Relaxed structures from a DFT study of Sn on Ga's site at the Ga core of the Frank partial of vacancy type in GaAs (F-43m)

They can include metastable forms and reference structures, such as a clean host or a free molecule. Learned potentials proposed many of the starting structures, and made any amorphous part.

The defect in the dipole's cell (As308Ga307Sn, net moment 1 μB), relaxed in r2SCAN:
616
Lattice="21.3215 -21.2769 -1.8854 20.0624 21.2769 1.9412 0 0 16.0337" pbc="T T T"
As 23.97 -11.872 0.05
Ga 26.288 -11.037 0.028
As 26.291 -8.579 0.033
Ga 28.541 -7.617 0.004
As 33.085 -7.475 0.017
Ga 7.864 -6.64 0.043
Ga 35.282 -6.266 0.049
As 28.526 -5.21 0.02
Ga 24.003 -4.539 0.04
As 7.913 -4.17 0.032
Ga 30.567 -3.872 0.036
As 35.298 -3.738 0.04
Ga 10.276 -3.617 -0.032
Ga 3.356 -2.955 0.03
As 24.042 -2.106 0.031
Ga 26.301 -1.232 -0.029
As 3.499 -0.47 0.042
As 37.726 -0.353 0.046
As 19.11 -18.339 0.09
Ga 21.496 -17.576 0.093
As 21.585 -15.114 0.072
Ga 23.941 -14.335 0.059
Ga 16.951 -14.094 0.077
As 17.002 -11.63 0.07
Ga 19.348 -10.945 0.065
Ga 12.428 -10.402 0.077
As 19.377 -8.497 0.062
As 12.443 -7.947 0.089
Ga 21.698 -7.753 0.052
Ga 14.81 -7.389 0.058
As 21.704 -5.31 0.053
As 14.842 -4.958 0.06
Ga 17.187 -4.328 0.065
Ga 37.653 -2.85 0.051
As 17.229 -1.909 0.085
Ga 29.526 -1.7 0.062
Ga 19.539 -1.171 0.061
Ga 12.694 -0.593 0.094
Ga 14.952 2.116 0.216
As 12.597 1.738 0.871
Ga 9.473 7.565 1.785
As 7.359 6.184 1.938
As 14.094 7.651 1.923
As 9.534 10.023 1.874
As 16.309 11.024 1.949
Ga 11.692 11.316 1.905
Ga 27.46 -14.289 2.035
As 27.474 -11.787 2.039
Ga 29.688 -10.629 2.014
As 29.761 -8.166 2.029
Ga 25.148 -7.763 2.04
Ga 31.908 -6.826 2.024
As 25.147 -5.312 2.046
Ga 27.411 -4.399 2.018
As 31.948 -4.316 2.002
As 4.506 -3.834 2.032
Ga 6.894 -3.165 2.034
Ga 34.088 -2.936 2.039
As 27.622 -1.958 1.997
Ga 22.947 -1.241 2.04
As 7.172 -0.652 2.023
As 34.098 -0.303 2.034
Ga 4.814 0.319 2.021
Ga 31.941 1.031 1.986
As 22.984 1.183 2.043
Ga 25.3 1.944 2.032
As 4.969 2.821 2.01
As 32.173 3.508 2.006
Ga 7.375 3.608 2.017
Ga 34.557 4.047 2.02
As 25.301 4.353 2.022
As 18.536 4.523 2.043
Ga 27.646 4.925 2.019
Ga 20.824 5.304 2.026
As 34.658 6.53 2.012
As 27.724 7.359 2.005
As 20.845 7.743 1.993
Ga 30.101 7.866 2.007
Ga 23.16 8.478 1.997
Ga 16.338 8.582 1.963
As 30.122 10.322 1.999
As 23.188 10.922 1.982
Ga 25.527 11.603 1.989
Ga 18.614 11.866 1.964
As 25.562 14.051 1.978
As 18.639 14.322 1.955
Ga 20.979 15.105 1.966
As 21.048 17.565 1.958
As 22.682 -18.404 2.102
Ga 17.943 -17.486 2.094
As 25.119 -15.145 2.067
As 18.066 -15.007 2.081
Ga 20.426 -14.274 2.078
As 20.48 -11.811 2.068
As 13.546 -11.333 2.071
Ga 22.816 -11.043 2.056
Ga 15.898 -10.714 2.074
As 22.839 -8.585 2.054
As 15.919 -8.265 2.074
As 8.956 -7.566 2.055
Ga 18.265 -7.622 2.067
Ga 11.306 -6.963 2.064
As 18.287 -5.186 2.07
As 11.32 -4.48 2.069
Ga 20.6 -4.456 2.058
Ga 13.729 -4.114 2.066
As 20.654 -2.019 2.057
As 13.696 -1.719 2.074
Ga 16.072 -1.075 2.079
Ga 38.961 0.458 2.05
As 16.253 1.315 2.091
Ga 18.52 2.094 2.061
Ga 13.994 5.258 2.127
As 11.57 4.744 2.536
As 12.743 1.498 3.386
As 10.85 6.881 3.662
Ga 12.899 8.274 3.905
As 12.894 10.706 3.922
As 15.152 14.248 3.943
As 17.51 17.599 3.947
As 19.976 20.878 3.948
Ga 26.278 -11.035 4.045
As 26.286 -8.573 4.047
As 12.445 -7.936 4.045
Ga 28.52 -7.575 4.027
As 33.081 -7.478 4.042
As 28.526 -5.169 4.037
Ga 23.996 -4.542 4.049
Ga 30.683 -4.003 4.038
As 35.297 -3.736 4.049
Ga 3.356 -2.958 4.028
Sn 29.535 -1.676 4.021
As 3.504 -0.474 4
Ga 1.167 0.399 3.996
Ga 35.377 0.525 4.037
As 30.652 0.644 4.043
As 26.407 1.131 4.041
Ga 21.857 2.02 4.049
Ga 15.04 2.11 4.027
As 8.553 2.614 4.045
As 35.623 3.057 4.032
Ga 3.75 3.654 3.996
As 28.735 4.121 4.046
As 21.913 4.454 4.037
Ga 31.126 4.481 4.037
Ga 24.222 5.188 4.042
Ga 17.431 5.346 4.046
As 31.211 6.94 4.017
Ga 33.576 7.485 4.02
As 24.272 7.619 4.001
As 17.439 7.779 3.987
Ga 26.611 8.273 3.989
Ga 19.735 8.586 3.998
As 26.641 10.708 3.987
As 19.749 11.034 3.975
Ga 29.014 11.251 4
Ga 15.132 11.769 3.952
Ga 22.076 11.796 3.983
As 22.121 14.253 3.973
Ga 24.474 14.969 3.983
Ga 17.47 15.13 3.956
Ga 19.877 18.401 3.957
As 19.111 -18.34 4.102
Ga 21.498 -17.58 4.107
As 21.583 -15.116 4.085
Ga 23.939 -14.338 4.075
Ga 16.949 -14.1 4.083
As 23.964 -11.873 4.063
As 17.001 -11.637 4.075
Ga 19.347 -10.948 4.072
Ga 12.434 -10.39 4.06
As 19.376 -8.5 4.069
Ga 21.697 -7.758 4.06
Ga 14.809 -7.369 4.084
Ga 7.856 -6.636 4.059
Ga 35.28 -6.267 4.057
As 21.7 -5.315 4.061
As 14.833 -4.933 4.093
Ga 17.183 -4.325 4.076
As 7.898 -4.163 4.063
Ga 37.652 -2.846 4.063
As 24.017 -2.11 4.054
As 17.228 -1.906 4.066
Ga 26.279 -1.256 4.05
Ga 19.537 -1.165 4.055
Ga 12.702 -0.786 4.134
As 37.723 -0.35 4.053
Ga 8.245 0.113 4.147
As 19.558 1.265 4.091
As 15.17 4.503 4.087
Ga 10.266 -3.641 4.176
Ga 11.026 3.092 4.251
As 10.348 -1.222 4.815
Ga 28.617 1.831 4.807
Ga 9.56 7.323 5.787
As 9.6 9.872 5.832
As 7.348 6.147 5.901
As 13.995 7.521 5.938
Ga 11.69 11.301 5.925
Ga 27.494 -14.31 6.048
As 27.489 -11.803 6.037
Ga 29.718 -10.672 5.957
As 29.773 -8.194 6.005
As 4.47 -3.849 6.041
Ga 4.666 0.34 6.03
As 22.944 1.173 6.05
Ga 25.231 1.905 6.036
As 4.952 2.823 5.999
As 32.171 3.445 6.046
Ga 7.375 3.6 6.018
Ga 34.544 4.038 6.039
As 25.343 4.336 6.029
Ga 27.67 5.061 6.03
Ga 20.808 5.293 6.042
As 34.655 6.522 6.027
As 27.71 7.458 6.015
As 20.857 7.735 5.998
Ga 30.105 7.885 6.016
Ga 16.25 8.514 5.98
Ga 23.169 8.479 6.003
As 30.13 10.338 6.007
As 23.189 10.921 5.989
As 16.284 10.978 5.962
Ga 25.532 11.584 5.997
Ga 18.592 11.843 5.975
As 25.561 14.038 5.99
As 18.629 14.306 5.963
Ga 20.971 15.096 5.972
As 21.046 17.559 5.962
As 22.694 -18.403 6.115
Ga 17.941 -17.486 6.104
As 25.137 -15.146 6.075
As 18.062 -15.006 6.09
Ga 20.422 -14.274 6.087
As 20.477 -11.811 6.077
As 13.535 -11.313 6.078
Ga 22.812 -11.04 6.067
Ga 15.896 -10.728 6.079
As 22.838 -8.583 6.064
As 15.92 -8.284 6.077
Ga 25.145 -7.758 6.051
As 8.97 -7.573 6.061
Ga 18.263 -7.628 6.075
Ga 11.355 -7.091 6.077
Ga 31.906 -6.821 6.053
As 25.147 -5.307 6.051
As 18.283 -5.194 6.077
As 11.407 -4.663 6.083
Ga 20.596 -4.462 6.067
Ga 27.411 -4.39 6.054
As 31.945 -4.308 6.08
Ga 13.741 -4.01 6.101
Ga 6.835 -3.166 6.064
Ga 34.102 -2.95 6.061
As 20.624 -2.027 6.072
As 27.642 -1.953 6.083
As 13.847 -1.566 6.143
Ga 22.921 -1.251 6.063
Ga 16.195 -1.033 6.089
As 6.923 -0.635 6.083
As 34.157 -0.331 6.055
Ga 38.97 0.456 6.06
Ga 31.999 0.919 6.082
As 16.054 1.369 6.134
Ga 18.386 2.109 6.08
As 18.507 4.535 6.07
Ga 13.897 5.073 6.073
As 12.108 3.429 6.384
As 10.377 -1.186 7.341
Ga 28.622 1.813 7.283
As 10.706 6.859 7.843
Ga 12.832 8.196 7.936
As 12.878 10.657 7.936
Ga 26.288 -11.037 8.045
As 26.291 -8.579 8.049
Ga 28.541 -7.617 8.027
As 28.527 -5.21 8.041
As 7.913 -4.17 8.048
Ga 30.567 -3.871 8.05
Ga 10.276 -3.616 7.985
Ga 3.356 -2.955 8.047
Ga 29.525 -1.7 8.03
Ga 8.331 0.209 7.963
Ga 1.165 0.4 8.036
As 30.553 0.492 8.035
As 26.398 1.145 8.038
As 8.585 2.822 8.045
As 35.625 3.049 8.042
Ga 3.77 3.655 8.005
As 28.736 4.114 8.014
As 21.921 4.452 8.041
Ga 31.123 4.493 8.031
Ga 24.226 5.189 8.015
As 31.208 6.948 8.022
Ga 33.57 7.499 8.026
As 24.27 7.62 8.013
As 17.447 7.779 7.981
Ga 26.609 8.273 8.035
Ga 19.741 8.584 7.991
As 26.637 10.706 8.013
As 19.749 11.031 7.98
Ga 29.009 11.249 8.01
Ga 15.112 11.754 7.957
Ga 22.074 11.792 7.99
As 15.146 14.242 7.952
As 22.112 14.247 7.98
Ga 24.46 14.958 7.987
Ga 17.467 15.128 7.963
As 17.512 17.6 7.957
Ga 19.884 18.404 7.965
As 20.001 20.881 7.957
As 19.111 -18.34 8.109
Ga 21.496 -17.576 8.111
As 21.585 -15.114 8.089
Ga 23.941 -14.335 8.077
Ga 16.946 -14.099 8.094
As 23.97 -11.872 8.067
As 17 -11.634 8.087
Ga 19.346 -10.948 8.082
Ga 12.428 -10.401 8.095
As 19.376 -8.499 8.079
As 12.443 -7.947 8.106
Ga 21.697 -7.754 8.07
As 33.084 -7.474 8.062
Ga 14.811 -7.389 8.076
Ga 7.864 -6.639 8.06
Ga 35.282 -6.266 8.07
As 21.703 -5.311 8.07
As 14.842 -4.958 8.078
Ga 24.002 -4.539 8.059
Ga 17.187 -4.328 8.084
As 35.297 -3.737 8.075
Ga 37.652 -2.85 8.076
As 24.036 -2.106 8.066
As 17.229 -1.909 8.109
Ga 19.539 -1.17 8.092
Ga 26.297 -1.238 8.088
Ga 12.695 -0.593 8.11
As 3.5 -0.47 8.059
As 37.726 -0.353 8.069
Ga 35.38 0.516 8.069
As 19.565 1.26 8.053
Ga 21.864 2.019 8.056
As 15.111 4.52 8.116
Ga 17.386 5.349 8.078
Ga 14.953 2.117 8.232
Ga 10.731 4.352 8.159
As 12.597 1.738 8.886
Ga 9.473 7.566 9.803
As 14.094 7.652 9.941
As 9.534 10.024 9.893
Ga 11.692 11.317 9.935
Ga 29.689 -10.625 10.033
As 29.764 -8.163 10.049
Ga 27.417 -4.385 10.041
As 4.506 -3.834 10.049
As 27.733 -1.953 10.04
As 7.173 -0.651 10.039
Ga 4.815 0.319 10.037
Ga 31.881 0.995 10.05
Ga 25.298 1.955 10.048
As 4.97 2.821 10.027
As 32.16 3.478 10.042
Ga 7.376 3.608 10.034
Ga 34.544 4.034 10.042
As 25.3 4.362 10.041
Ga 27.647 4.923 10.038
Ga 20.823 5.305 10.042
As 7.36 6.185 9.955
As 34.652 6.521 10.03
As 27.724 7.358 10.022
As 20.845 7.744 10.009
Ga 30.1 7.87 10.027
Ga 23.159 8.48 10.012
Ga 16.338 8.582 9.979
As 30.122 10.325 10.017
As 23.187 10.923 9.998
As 16.309 11.024 9.966
Ga 25.527 11.604 10.006
Ga 18.614 11.866 9.981
As 25.562 14.052 9.994
As 18.639 14.322 9.972
Ga 20.979 15.104 9.983
As 21.048 17.564 9.976
As 22.683 -18.405 10.119
Ga 17.941 -17.488 10.111
As 25.119 -15.145 10.084
As 18.064 -15.009 10.098
Ga 20.425 -14.274 10.095
Ga 27.46 -14.288 10.052
As 20.48 -11.811 10.085
As 27.474 -11.786 10.057
As 13.546 -11.334 10.088
Ga 22.816 -11.041 10.073
Ga 15.898 -10.714 10.091
As 22.841 -8.583 10.07
As 15.92 -8.265 10.091
Ga 25.151 -7.761 10.056
As 8.956 -7.564 10.072
Ga 18.267 -7.622 10.084
Ga 11.305 -6.963 10.081
Ga 31.896 -6.787 10.059
As 25.154 -5.309 10.056
As 18.29 -5.186 10.088
As 11.32 -4.479 10.086
Ga 20.604 -4.453 10.078
As 31.899 -4.276 10.055
Ga 13.728 -4.114 10.083
Ga 6.894 -3.165 10.05
Ga 34.063 -2.933 10.066
As 20.663 -2.016 10.087
As 13.693 -1.719 10.091
Ga 22.962 -1.244 10.079
Ga 16.067 -1.075 10.097
As 34.076 -0.303 10.058
Ga 38.961 0.457 10.071
As 22.986 1.183 10.063
As 16.253 1.315 10.108
Ga 18.52 2.095 10.078
As 18.536 4.525 10.059
Ga 13.994 5.259 10.143
As 11.57 4.744 10.552
As 12.742 1.499 11.401
As 10.85 6.881 11.679
Ga 12.9 8.271 11.925
As 12.898 10.703 11.945
Ga 28.516 -7.58 12.044
Ga 3.358 -2.958 12.045
Ga 29.538 -1.698 12.035
As 3.506 -0.474 12.017
Ga 1.169 0.399 12.012
Ga 15.039 2.11 12.043
As 35.621 3.049 12.049
Ga 3.751 3.654 12.013
As 31.21 6.94 12.034
Ga 33.574 7.483 12.037
As 24.27 7.624 12.018
As 17.439 7.779 12.003
Ga 26.611 8.274 12.005
Ga 19.735 8.586 12.014
As 26.641 10.708 12.004
As 19.75 11.035 11.991
Ga 29.013 11.254 12.017
Ga 15.134 11.769 11.97
Ga 22.076 11.796 12
As 15.154 14.247 11.962
As 22.122 14.253 11.989
Ga 24.474 14.969 12
Ga 17.471 15.129 11.974
As 17.512 17.598 11.968
Ga 19.878 18.4 11.976
As 19.977 20.878 11.967
As 19.112 -18.341 12.118
Ga 21.498 -17.58 12.123
As 21.583 -15.117 12.101
Ga 23.938 -14.339 12.091
Ga 16.945 -14.103 12.099
As 23.962 -11.874 12.08
As 17.001 -11.638 12.092
Ga 26.276 -11.036 12.062
Ga 19.347 -10.947 12.089
Ga 12.434 -10.389 12.076
As 26.283 -8.576 12.063
As 19.38 -8.498 12.086
As 12.445 -7.936 12.061
Ga 21.703 -7.753 12.076
As 33.08 -7.471 12.059
Ga 14.809 -7.369 12.101
Ga 7.856 -6.635 12.076
Ga 35.279 -6.264 12.074
As 21.712 -5.308 12.078
As 28.506 -5.182 12.054
As 14.833 -4.933 12.11
Ga 24.014 -4.54 12.066
Ga 17.183 -4.324 12.093
As 7.898 -4.162 12.08
Ga 30.564 -3.875 12.058
As 35.289 -3.736 12.066
Ga 37.645 -2.848 12.08
As 24.098 -2.106 12.07
As 17.224 -1.905 12.083
Ga 19.531 -1.163 12.073
Ga 26.371 -1.229 12.061
As 37.717 -0.352 12.07
As 30.544 0.496 12.058
Ga 35.367 0.517 12.054
As 26.403 1.152 12.062
As 19.556 1.267 12.108
Ga 21.856 2.023 12.066
As 8.553 2.615 12.062
As 28.738 4.115 12.062
As 15.17 4.502 12.103
As 21.911 4.456 12.054
Ga 31.124 4.482 12.056
Ga 24.218 5.195 12.059
Ga 17.431 5.347 12.062
Ga 10.265 -3.641 12.193
Ga 12.699 -0.785 12.151
Ga 8.245 0.113 12.164
Ga 11.026 3.092 12.266
As 10.346 -1.222 12.833
Ga 28.621 1.823 12.818
Ga 9.559 7.325 13.803
As 9.601 9.873 13.849
As 7.348 6.148 13.918
Ga 11.688 11.307 13.942
Ga 29.718 -10.669 13.973
As 29.777 -8.191 14.019
Ga 4.666 0.34 14.047
As 4.952 2.823 14.016
As 32.157 3.415 14.045
Ga 7.375 3.601 14.034
As 25.34 4.344 14.043
Ga 27.671 5.058 14.044
As 34.65 6.513 14.043
As 13.998 7.516 13.955
As 27.71 7.456 14.03
As 20.857 7.736 14.015
Ga 30.104 7.89 14.029
Ga 16.251 8.513 13.997
Ga 23.169 8.481 14.021
As 30.13 10.341 14.023
As 23.188 10.922 14.007
As 16.286 10.977 13.979
Ga 25.532 11.584 14.014
Ga 18.594 11.842 13.992
As 25.561 14.038 14.007
As 18.632 14.305 13.98
Ga 20.973 15.096 13.989
As 21.049 17.558 13.979
As 22.694 -18.404 14.131
Ga 17.941 -17.485 14.117
As 25.137 -15.146 14.092
As 18.062 -15.006 14.106
Ga 20.422 -14.273 14.102
Ga 27.494 -14.309 14.064
As 20.478 -11.81 14.094
As 27.489 -11.802 14.053
As 13.536 -11.312 14.094
Ga 22.812 -11.039 14.084
Ga 15.897 -10.727 14.095
As 22.84 -8.581 14.081
As 15.921 -8.283 14.093
Ga 25.149 -7.756 14.069
As 8.97 -7.573 14.078
Ga 18.265 -7.626 14.091
Ga 11.355 -7.091 14.093
Ga 31.894 -6.785 14.053
As 25.154 -5.305 14.072
As 18.287 -5.192 14.093
As 11.406 -4.663 14.1
Ga 20.6 -4.459 14.081
Ga 27.416 -4.377 14.064
As 31.898 -4.27 14.064
Ga 13.74 -4.01 14.117
As 4.47 -3.85 14.059
Ga 6.836 -3.166 14.081
Ga 34.078 -2.949 14.069
As 20.635 -2.024 14.076
As 27.751 -1.949 14.069
Ga 22.941 -1.255 14.058
Ga 16.19 -1.032 14.104
As 6.923 -0.635 14.101
As 34.136 -0.334 14.066
Ga 38.97 0.455 14.073
Ga 31.94 0.873 14.058
As 22.941 1.172 14.065
Ga 25.222 1.916 14.053
Ga 18.384 2.111 14.096
Ga 34.529 4.025 14.051
As 18.506 4.537 14.087
Ga 13.898 5.069 14.09
Ga 20.806 5.294 14.059
As 13.844 -1.565 14.159
As 16.052 1.37 14.15
As 12.107 3.428 14.4
Ga 28.619 1.819 15.293
As 10.376 -1.186 15.359
As 10.706 6.858 15.859
As 12.881 10.653 15.946
Ga 8.331 0.209 15.98
As 26.395 1.149 16.043
Ga 3.77 3.655 16.022
As 28.736 4.117 16.031
Ga 31.123 4.493 16.024
Ga 24.226 5.189 16.033
As 31.209 6.949 16.031
Ga 33.571 7.5 16.039
As 24.269 7.619 16.031
As 17.448 7.779 15.999
Ga 12.833 8.192 15.95
Ga 26.609 8.272 16.05
Ga 19.741 8.583 16.009
As 26.637 10.705 16.029
As 19.75 11.031 15.998
Ga 29.008 11.249 16.027
Ga 15.114 11.754 15.973
Ga 22.074 11.792 16.008
As 15.148 14.241 15.966
As 22.112 14.246 15.998
Ga 24.461 14.958 16.005
Ga 17.468 15.127 15.979
As 17.514 17.599 15.969
Ga 19.885 18.403 15.98
As 20.002 20.881 15.972
Ga 1.165 0.4 16.051
As 30.546 0.495 16.061
Ga 35.381 0.516 16.07
As 19.564 1.26 16.068
Ga 21.861 2.018 16.071
As 8.585 2.822 16.062
As 35.625 3.049 16.053
As 15.111 4.518 16.134
As 21.921 4.452 16.056
Ga 17.386 5.349 16.096
Ga 10.731 4.351 16.176
